Calculated properties

1. Na1 Nb2 O4 in #25: r²SCAN density 5.08 g/cm³, cohesive energy 6.17 eV/atom, states at Fermi level 0.26 per eV per atom